monoclinic V7K3O16 (Cm, no. 8) / r2SCAN+U / magnetic moment per atom 0.23 μB/atom
hexagonal ZnLaNS (P63mc, no. 186) / r2SCAN+rVV10 / magnetic moment per atom 0.00 μB/atom